First-principles data

1. tetragonal AlGaSc6C2 (P4/mmm, no. 123): DFT-PBE (remark: doubtful) DOS near EF (about ±0.2 eV) 0.176 states/eV per atom
2. monoclinic PbSiGe2 (Pm, no. 6), P1 atomic arrangement with 67% mixed pairs: DFT-PBE ΔEf 0.22 eV atom⁻¹
3. orthorhombic Sn2SiGeO8 (Pmmm, no. 47), biaxially strained by +0.5% in the (001) plane: PET-OMat-S+D3(BJ) (machine-learned potential) ΔE vs. the undeformed cell 0.938 meV atom⁻¹, half-trace of the in-plane stress tensor (compression negative) 2.780 GPa
4. ZrW (Cmmm), on the lattice of ZrTa: DFT-PBE DOS near EF (about ±0.2 eV) 1.351 states/eV per atom, avg. Fermi velocity vF 4.680 10⁵ m/s
5. Pb2SnTiO6 (P4mm): DFT-PBE conduction-band effective mass 0.55 m₀
6. tetragonal AlGaP2 (P-4m2, no. 115), (110) biaxial strain, ε∥ = +2.4%, ε⊥ = 0: DFT-PBEsol ΔE vs. the undeformed cell 13.08 meV atom⁻¹, half-trace of the in-plane stress tensor (compression negative) 4.209 GPa
7. wurtzite SiGe (P63mc): DFT-r2SCAN calculated direct gap Eg,dir 0.768 eV
8. tetragonal CuCoLi2O4 (I-4m2, no. 119): DFT-PBEsol ΔEf -1.30 eV atom⁻¹
9. MoSSe, sheet, +1.6% uniaxial strain in its plane, at right angles to a shortest lattice vector: GFN1-xTB (tight binding) conduction-band effective mass 0.56 m₀
10. orthorhombic In2BSb3 (Imm2, no. 44), +1.2% strain applied along the [001] axis: DFT-PBE DOS near EF (about ±0.2 eV) 0.069 states/eV per atom
11. tetragonal NiPtRu2 (P4/mmm, no. 123), +1.2% strain applied along the [100] axis: DFT-PBE atomic volume 13.7 Å³ per atom
12. rhombohedral GaInSe2Te (R3m, no. 160): PBE+D3(BJ) atomic volume 24.6 Å³ per atom